Computed values

## tetragonal ordered Y4Ge2.5Sn0.5 (I-4)
BEEF-vdW results
electronic density of states near the Fermi level (within about 0.4 eV): 0.450 states/eV per atom

## auricupride (AuCu3)
GGA-PBEsol results
electronic density of states near the Fermi level (within about 0.4 eV): 0.289 states/eV per atom

## rhombohedral ordered In0.8Al0.2P0.2Sb0.8 (R3m), neutral phosphorus antisite on the indium site (P_In) (site 2 of 4), 30-atom cell
HSE results
remark: doubtful: the average over energy may be far from the value at the Fermi level itself, and can even change the other way
electronic density of states near the Fermi level (within about 0.4 eV): 0.045 states/eV per atom

## fcc Cu
r2SCAN+SOC results
electronic density of states near the Fermi level (within about 0.4 eV): 0.283 states/eV per atom

## cubic HfIrRhSc (F-43m), nickel at the rhodium position (Ni_Rh), 1 in 8
HSEsol results
electronic density of states near the Fermi level (within about 0.4 eV): 0.471 states/eV per atom

## monoclinic Mg8SrZn4 (C2/m), neutral magnesium antisite on the zinc site (Mg_Zn), 26-atom cell
GGA-PBEsol results
remark: doubtful
electronic density of states near the Fermi level (within about 0.4 eV): 0.386 states/eV per atom

## tetragonal Ce2Ga10Ni (I4/mmm)
r²SCAN results
remark: doubtful: the cells may be in different spin or electronic states, so their differences needn't come from the stated change
electronic density of states near the Fermi level (within about 0.4 eV): 0.663 states/eV per atom
spin polarisation in the vicinity of the Fermi level: 59.75 %
largest on-site spin moment: 1.012 μ_B

## trigonal AlCu3Ga2Te6 (P31m)
r²SCAN results
electronic density of states near the Fermi level (within about 0.4 eV): 0.218 states/eV per atom
polycrystalline shear modulus in the Voigt-Reuss-Hill approximation: 21.12 GPa
Young's modulus (Voigt–Reuss–Hill average): 55.74 GPa
alloy formation enthalpy from the P3m1 parent compounds CuGaTe2 and CuAlTe2: -0.266 meV per atom
Poisson's ratio (Hill): 0.320
aggregate compressional wave velocity VP: 3.762 km s⁻¹

## monoclinic NbSSe7W3 (Pm), neutral tungsten vacancy defect (Vac_W) (site 3 of 3), 24-atom cell
r2SCAN+rVV10 results
electronic density of states near the Fermi level (within about 0.4 eV): 0.396 states/eV per atom

## tetragonal Cu2P2Pr (P4/nmm)
r²SCAN results
electronic density of states near the Fermi level (within about 0.4 eV): 0.499 states/eV per atom
spin polarisation in the vicinity of the Fermi level: 61.01 %
largest on-site spin moment: 2.043 μ_B

## rhombohedral GeNi3PtSi3 (R3), antimony at the germanium position (Sb_Ge), 1 in 4
r2SCAN+SOC results
remark: doubtful: the average over energy may be far from the value at the Fermi level itself, and can even change the other way
electronic density of states near the Fermi level (within about 0.4 eV): 0.301 states/eV per atom

## monoclinic As2BaHf (C2/m)
HISS results
electronic density of states near the Fermi level (within about 0.4 eV): 0.076 states/eV per atom